With MEAM (force field), we obtain for FeCo3 in P4/mmm a relative energy E_rel (reference: Pmm2 structure) of 43.98 meV atom⁻¹.

With AM05, we obtain for Ta2O5 in Pmmn (remark: doubtful: it includes the strain energy of another functional's geometry) a relative energy E_rel (reference: Pmm2 structure) of -41.17 meV atom⁻¹.

With SevenNet-0 (machine-learned potential), we obtain for Pb2ZrTiO6 in P4mm a relative energy E_rel (reference: Pmm2 structure) of -9.29 meV atom⁻¹.

With rigid-ion Morse (force field), we obtain for Ba2SnTiO6 in Fm-3m (remark: doubtful) a relative energy E_rel (reference: Pmm2 structure) of -6.86 meV atom⁻¹.

Calculations on TiNbN2 in R-3m with LDA (remark: doubtful: it includes the strain energy of another functional's geometry) yield a relative energy E_rel (reference: Pmm2 structure) of -127.7 meV atom⁻¹.

With PBE, we obtain for MgZnO2 in R-3m (remark: doubtful: it includes the strain energy of another functional's geometry) a relative energy E_rel (reference: Pmm2 structure) of 25.42 meV atom⁻¹.

Calculations on Sr2ZrTiO6 in I4/m with LDA (remark: doubtful: it includes the strain energy of another functional's geometry) yield a relative energy E_rel (reference: Pmm2 structure) of -38.02 meV atom⁻¹.

Calculations on TiMo in R-3m with PET-MAD-S 1.6 (machine-learned potential) (remark: doubtful: it relaxed to a cell whose proportions differ from the given one's by over 8%) yield a relative energy E_rel (reference: Pmm2 structure) of 295.2 meV atom⁻¹.

With revPBE, we obtain for Pb2HfTiO6 in R3m (remark: doubtful: it includes the strain energy of another functional's geometry) a relative energy E_rel (reference: Pmm2 structure) of 10.95 meV atom⁻¹.

With rev-vdW-DF2, we obtain for Pb4SSe3 in P4/mmm a relative energy E_rel (reference: Pmm2 structure) of 0.06 meV atom⁻¹.

With non-SCC DFTB (tight binding), we obtain for 3C-SiC (remark: doubtful: it includes the strain energy of another functional's geometry) a relative energy E_rel (reference: Pmm2 structure) of -1001 meV atom⁻¹.